DFT results

| Compound | Case | Method | Remark | Minimum energy thermochemically required for the reaction at 0 K [eV] |
|---|---|---|---|---|
| gas-phase dissociative ionization e⁻ + GaH3(py) → GaH2(py) + H⁺ + 2 e⁻ | py: pyridine | B2GP-PLYP-D3(BJ)//ωB97X-D3(BJ) | not checked against measurements | 17.04 |
| SiBr2 + Cl⁺ + 2e⁻ channel in the electron ionization of gas-phase SiClBr2 | - | ωB97M-V//ωB97X-D3(BJ) | not checked against measurements | 15.74 |
| gas-phase dissociative ionization e⁻ + Ti(NMe2)2(OH)2 → Ti(NMe2)2(OH) + OH⁺ + 2 e⁻ | - | B2GP-PLYP-D3(BJ)//ωB97X-D3(BJ) | not checked against measurements | 17.87 |
| the gas-phase dissociative ionization e⁻ + PH2(OSiMe3) → PH2 + OSiMe3⁺ (rearranged) + 2 e⁻ | - | r2SCAN-D4//ωB97X-D3(BJ) | not checked against measurements | 9.80 |
| the gas-phase dissociative electron attachment e⁻ + ZrCp(NMe2) → Zr(NMe2) + Cp⁻ | - | B2GP-PLYP-D3(BJ)//ωB97X-D3(BJ) | not checked against measurements; a ground state's spin is unsure | 2.73 |
| gas-phase DEA pathway from BF3(OH2) to F plus a BF2(OH2)⁻ ion consisting of weakly bound subunits | - | r2SCAN-D4//ωB97X-D3(BJ) | not checked against measurements | 5.93 |
| Cl⁻ + Si(OH)3⁺ ion-pair channel of gas-phase SiCl(OH)3 under electron impact | - | B2GP-PLYP-D3(BJ)//ωB97X-D3(BJ) | not checked against measurements | 8.17 |
| the gas-phase ion-pair formation e⁻ + GeCl3(NH2) → GeCl2(NH2)⁺ + Cl⁻ + e⁻ | - | ωB97M-V//ωB97X-D3(BJ) | not checked against measurements | 7.94 |
| gas-phase dissociative ionization e⁻ + B(vinyl)3 → B(vinyl)2⁺ + C2H3 + 2 e⁻ | - | PBE0-D3(BJ)//ωB97X-D3(BJ) | not checked against measurements | 10.78 |
| gas-phase dissociative electron attachment e⁻ + Me2S2 → SMe⁻ + SMe | parent molecule: dimethyl disulfide | ωB97M-V//ωB97X-D3(BJ) | not checked against measurements | 0.93 |
| dissociative attachment process e + SOI2 → O + SI2⁻ in the gas phase | - | PBE0-D3(BJ)//ωB97X-D3(BJ) | not checked against measurements | 1.65 |
| the gas-phase dissociative electron attachment e⁻ + As(O)H2 → As(O)H + H⁻ | - | CCSD(T)//ωB97X-D3(BJ) | not checked against measurements | 0.81 |
| gas-phase ion-pair formation e⁻ + RuCpMe(CO)2 → RuMe(CO)2⁺ + Cp⁻ + e⁻ | - | r2SCAN-D4//ωB97X-D3(BJ) | not checked against measurements | 9.58 |
| gas-phase dissociative ionization e⁻ + MoOCl(OEt) → MoOCl⁺ + OEt + 2 e⁻ | - | PBE0-D3(BJ)//ωB97X-D3(BJ) | not checked against measurements; a structure keeps a stray imaginary mode | 12.29 |
| the gas-phase dissociative ionization e⁻ + RuO2Br → RuO2 + Br⁺ + 2 e⁻ | - | PBE0-D3(BJ)//ωB97X-D3(BJ) | not checked against measurements | 14.62 |
| gas-phase dissociative electron attachment e⁻ + InH2(iPr) → InH(iPr)⁻ + H | - | ωB97M-V//ωB97X-D3(BJ) | not checked against measurements | 1.66 |